CrFCl2 in Immm, +1% biaxial strain in the (001) plane by DFT-HSE06 -> m$_h$* (harmonic average over directions) 1.821 m₀, largest local spin magnetic moment μ$_{spin}$ 2.930 Bohr magnetons
AlB4N5 in Imm2 by DFT-PBEsol (remark: doubtful) -> m$_h$* (harmonic average over directions) 0.956 m₀
Li$_2$BaGeO$_4$ in I$\bar{4}$2m by PBEsol+D3(BJ) (remark: doubtful) -> m$_h$* (harmonic average over directions) 1.112 m₀
POF in P2$_1$ by SG4 (remark: doubtful) -> m$_h$* (harmonic average over directions) 1.231 m₀
Rh$_4$Sb$_4$SeS$_3$ in R3, (0001)-plane biaxial strain: -1.5% by GLLB-SC -> m$_h$* (harmonic average over directions) 0.347 m₀
Sc$_2$SSe$_2$ in R3m by vdW-DF2 -> m$_h$* (harmonic average over directions) 0.514 m₀, G$_{Hill}$ 16.47 GPa, Young's modulus E in the Hill approximation 42.18 GPa, elastic stiffness coefficient c$_{11}$ 95.28 GPa, elastic stiffness coefficient c$_{12}$ 26.87 GPa
lead zinc sulfide (Pb$_3$ZnS$_4$) in P$\bar{4}$3m by HLE16 -> m$_h$* (harmonic average over directions) 0.903 m₀
KAsZr$_2$O$_6$ in Amm2, at 6 GPa by DFT-r2SCAN -> m$_h$* (harmonic average over directions) 1.849 m₀
spinel CdIn2O4 in Fd-3m, at 4 GPa by HLE17 (remark: doubtful) -> m$_h$* (harmonic average over directions) 2.865 m₀
C22H10Cl4N2 in P-1, at 1.5 GPa by BEEF-vdW (remark: doubtful) -> m$_h$* (harmonic average over directions) 3.309 m₀
Pb$_5$SSe$_3$Te in R3m by DFT-PBEsol (remark: doubtful: the gap is so narrow that the bands may be inverted) -> m$_h$* (harmonic average over directions) 0.102 m₀
Lu$_2$CCl$_2$ in R$\bar{3}$m by DFT-r2SCAN -> m$_h$* (harmonic average over directions) 0.981 m₀
BaHfAsPO$_8$ in Cm, biaxially strained by +2.4% in the (100) plane, cell otherwise fixed by DFT-PBEsol (remark: doubtful) -> m$_h$* (harmonic average over directions) 3.811 m₀
C$_7$H$_7$IN$_2$O in P$\bar{1}$ by DFT (LDA) (remark: doubtful) -> m$_h$* (harmonic average over directions) 2.930 m₀
N in C2/m, at 1 GPa by r²SCAN+D3(BJ) (remark: doubtful) -> m$_h$* (harmonic average over directions) 3.869 m₀
Rb$_4$KNaLi$_2$Te$_4$ in I$\bar{4}$2m by TASK (remark: doubtful) -> m$_h$* (harmonic average over directions) 1.500 m₀
calcium potassium selenide (CaK$_2$Se$_2$) in P$\bar{3}$m1, (10$\bar{1}$0)-plane biaxial strain: +1.6% by DFT-PBEsol (remark: doubtful) -> m$_h$* (harmonic average over directions) 2.317 m₀
β-TeO$_3$, -2.4% uniaxial deformation along [0001], cell otherwise fixed by DFT-r2SCAN -> m$_h$* (harmonic average over directions) 2.589 m₀, total energy per atom referenced to zero strain 6.305 meV per atom, uniaxial stress σ (positive in tension) -7.368 GPa
lithium cadmium tin sulfide (Li$_2$CdSnS$_4$) in I$\bar{4}$2m by DFT (LDA) -> m$_h$* (harmonic average over directions) 0.529 m₀
Na2AlScTe4 in P2/m by DFT-r2SCAN (remark: doubtful: the gap is so narrow that the bands may be inverted) -> m$_h$* (harmonic average over directions) 0.304 m₀
C$_{15}$H$_{15}$N$_3$O$_2$ in P$\bar{1}$, at 1 GPa by vdW-DF-C09 -> m$_h$* (harmonic average over directions) 2.530 m₀
C$_8$H$_7$BrO$_2$ in P$\bar{1}$ by HSE06+D3(BJ) (remark: doubtful) -> m$_h$* (harmonic average over directions) 3.202 m₀
Mg$_5$HgS$_4$Se$_2$ in P3m1 by DFT-r2SCAN -> m$_h$* (harmonic average over directions) 0.526 m₀, median photon energy hν for optical transitions 6.800 eV
BaCdAsF in P4/nmm, +1.5% uniaxial deformation along [001], cell otherwise fixed by DFT-PBEsol -> m$_h$* (harmonic average over directions) 0.340 m₀, total energy per atom referenced to zero strain 0.935 meV per atom, uniaxial stress σ (positive in tension) 0.903 GPa
Fr$_3$HF$_2$ in P$\bar{3}$m1 by DFT-PBEsol -> m$_h$* (harmonic average over directions) 6.241 m₀, G$_{Hill}$ 9.11 GPa, Young's modulus E in the Hill approximation 23.41 GPa, elastic stiffness coefficient c$_{11}$ 29.39 GPa, elastic stiffness coefficient c$_{12}$ 11.14 GPa
sodium strontium tin selenide (Na$_2$SrSnSe$_4$) in I$\bar{4}$2m by WC -> m$_h$* (harmonic average over directions) 0.925 m₀
strontium hafnium manganese oxide (Sr$_3$HfMn$_2$O$_9$) in P$\bar{3}$m1 by DFT-PBEsol (remark: doubtful) -> m$_h$* (harmonic average over directions) 2.864 m₀
NaLiBeGeSe$_4$ in I$\bar{4}$, [001] axis strained uniaxially by +1% by DFT-PBEsol -> m$_h$* (harmonic average over directions) 0.641 m₀, total energy per atom referenced to zero strain 0.079 meV per atom, uniaxial stress σ (positive in tension) 0.128 GPa
Tl$_2$Rb$_2$TeSe in C2/c by DFT-r2SCAN -> m$_h$* (harmonic average over directions) 0.850 m₀
lutetium chromium aluminum oxide (Lu$_2$CrAlO$_6$) in P4/mmm by r²SCAN+rVV10 (remark: not the ground state) -> m$_h$* (harmonic average over directions) 1.504 m₀, largest local spin magnetic moment μ$_{spin}$ 2.384 Bohr magnetons
indium fluoride (InF) in Fm$\bar{3}$m by SCAN -> m$_h$* (harmonic average over directions) 0.272 m₀
SOI$_2$ in P2$_1$/m by r²SCAN+D4 (remark: doubtful) -> m$_h$* (harmonic average over directions) 1.345 m₀